ordered Ga0.8Al0.2As (010) (Cm, #8), thickness t = 8.2 Å | PBE0@PBE | theoretical bandgap energy 2.42 eV [experiment: Ga0.8Al0.2As (alloy, F-43m): band gap 1.7 eV (film, host layers of quantum well solar cell)]
Ge2Si5 (R3m, #160) | GFN1-xTB (tight binding) | theoretical widest gap in the density of states around E_F 0.432 eV | theoretical highest occupied to lowest unoccupied eigenvalue gap 0.432 eV
In3GaN3As (Cm, #8) | DFT-PBEsol | E_f 0.05 eV atom⁻¹
Fe3Co2 (010) (Fmmm, #69), thickness t = 7.9 Å | EAM (force field) | γ_surf 1.68 J/m²
HfTiC2 (Pmmn), (010) surface, 6.8 Å film | DFT-PBE | WF 4.15 eV
ordered Hf0.5Zr0.5O2 (010) (Pc, #7), thickness t = 15.1 Å | SCAN (remark: doubtful: it includes the strain energy of another functional's geometry) | γ_surf 2.08 J/m²
CdTeMoO6 (P-42_1m, #113), sheet, 1L | HSE06@PBE | E_vac − E_CBM 4.22 eV
InGa2Al3N6 (P3m1, #156), point defect Si_Al (site 2 of 3), 1-in-9 replacement | DFT (LDA) (remark: doubtful) | total spin moment m_s of the cell 0.086 μ_B | largest local spin magnetic moment μ_spin 0.015 μ_B
WC-type NbN (P-6m2) | LDA (VWN) | density of states N(E) averaged over approximately E_F ± 0.2 eV 0.121 states/eV per atom
In2GaAlSb3As (Pmm2, #25) | DFT-PBEsol (remark: doubtful) | arithmetic mean of the Voigt and Reuss shear moduli 24.81 GPa | polycrystalline Young's modulus (Hill) 63.82 GPa | Poisson's ratio (Voigt–Reuss–Hill average) 0.286 | empirically predicted hardness H_V 3.747 GPa | longitudinal wave speed c_L in a polycrystal 3.959 km/s | v_t (polycrystal) 2.168 km/s
TiVTe4 (P2/m) | rVV10 | net magnetic moment μ 0.23 Bohr magnetons per atom
ordered Al1.5Ga0.5O3 (R3, #146), point defect Zn_Al (site 3 of 3), 1-in-12 replacement | DFT-PBEsol | total spin moment m_s of the cell 0.999 μ_B | largest local spin magnetic moment μ_spin 0.116 μ_B
WMoSSe3 (Pmn2_1, #31), neutral point defect Mo_S, 24 atoms per supercell | vdW-DF-cx | total spin moment m_s of the cell 2 μ_B | largest local spin magnetic moment μ_spin 1.743 μ_B
Si11C (Cm, #8), neutral point defect O_i, 36-atom cell, Si-rich growth conditions | SevenNet-0 (machine-learned potential) | E_f -2.96 eV
Sc2AlN3 (100) (C2/m, #12), thickness t = 13.8 Å | DFT-r2SCAN | E_vac − E_CBM 3.24 eV
Sc3InGa2N6 (Cm, #8), neutral point defect V_Sc (site 2 of 3), 24 atoms per supercell | DFT-HSE06 | theoretical widest gap in the density of states around E_F 1.325 eV | theoretical highest occupied to lowest unoccupied eigenvalue gap 0.000 eV | total spin moment m_s of the cell 2.998 μ_B | largest local spin magnetic moment μ_spin 0.491 μ_B
W2Mo (010) (Cmmm, #65), thickness t = 14.3 Å | DFT-PBE | nearest-neighbor distance averaged over all atoms 2.697 Å | film thickness (nucleus to nucleus) 12.43 Å | shortest interatomic distance 2.638 Å
Sb3GaSe4Te2 (Cm, #8), sheet, 2-layer slab | rev-vdW-DF2 (remark: doubtful) | WF 4.98 eV
WMoS3Se (P3m1, #156) | PBE0@PBE | theoretical widest gap in the density of states around E_F 1.895 eV | theoretical highest occupied to lowest unoccupied eigenvalue gap 1.895 eV
Zr3PtS8 (R-3m), neutral O interstitial, 24-atom cell | DFT-PBE | greatest distance moved by any host atom 0.039 Å
BiSb3Se3STe2, sheet | DFT-PBEsol (remark: doubtful) | E_vac − E_CBM 4.98 eV
ZrGe2Si3O12 (P1, #1) | MACE-MPA-0+D3(BJ) (machine-learned potential) | θ_D from elastic constants 360.8 K
ordered MoS0.25Te1.75 (Pm, #6), sheet, 2-layer slab | PBE+D3(BJ) | cleavage energy 0.59 J/m²
ordered WS1.5Se0.5 (P2/m, #10), sheet, 2-layer slab | PBE+D3(BJ) | cleavage energy 0.57 J/m²